First-principles data

tetragonal AsMgNa in P4/nmm, (001) in-plane biaxial strain of -1.2%; PBE; relative change in the (001) interplanar spacing: 0.716 %
tetragonal O<sub>6</sub>Pb<sub>2</sub>TiZr in I4mm, (001) in-plane biaxial strain of -2.4%; PBEsol; relative change in the (001) interplanar spacing: 5.213 %
LiInO2 in I41/amd, +1.2% biaxial strain in the (001) plane; PBEsol; relative change in the (001) interplanar spacing: -1.755 %
Sr2TiSnO6 in I4/m, +1% biaxial strain in the (001) plane; PBEsol; relative change in the (001) interplanar spacing: -0.680 %
tetragonal BaF<sub>4</sub>Sr in P4/nmm, (001) in-plane biaxial strain of +1%; PBEsol; relative change in the (001) interplanar spacing: -0.815 %
tetragonal GeSiW in I4mm, (001) in-plane biaxial strain of -1%; PBE; relative change in the (001) interplanar spacing: 0.454 %
tetragonal Fe<sub>2</sub>MnNi<sub>3</sub> in P4/mmm, (001) in-plane biaxial strain of -1%; PBEsol; relative change in the (001) interplanar spacing: 0.967 %
Ti2Pt2GeSi in P-4m2, +1.5% biaxial strain in the (001) plane; PBEsol; relative change in the (001) interplanar spacing: -1.761 %
tetragonal BrClCs<sub>2</sub> in P4/mmm, (001) in-plane biaxial strain of +1.2%; PBEsol; relative change in the (001) interplanar spacing: -0.569 %
tetragonal CaGeLi<sub>2</sub>O<sub>4</sub> in I-42m, (001) in-plane biaxial strain of -1%; PBEsol; relative change in the (001) interplanar spacing: 1.674 %
tetragonal As<sub>2</sub>LaRh<sub>2</sub> in P4/nmm, (001) in-plane biaxial strain of -1.5%; r2SCAN; relative change in the (001) interplanar spacing: 1.722 %
tetragonal AsIn<sub>2</sub>P in P-4m2, (001) in-plane biaxial strain of +0.75%; PBEsol; relative change in the (001) interplanar spacing: -0.840 %
tetragonal Fe<sub>2</sub>Si<sub>2</sub>Zr in I4/mmm, (001) in-plane biaxial strain of +1.2%; PBEsol; relative change in the (001) interplanar spacing: -1.260 %
Cs2LiInCl6 in P4/mmm, +0.8% biaxial strain in the (001) plane; PBEsol; relative change in the (001) interplanar spacing: -0.718 %
tetragonal MnS in I-4m2, (001) in-plane biaxial strain of -0.75%; PBE; relative change in the (001) interplanar spacing: 1.037 %
tetragonal InN<sub>5</sub>Sc<sub>2</sub>Y<sub>2</sub> in I4mm, (001) in-plane biaxial strain of +1%; PBEsol; relative change in the (001) interplanar spacing: -0.746 %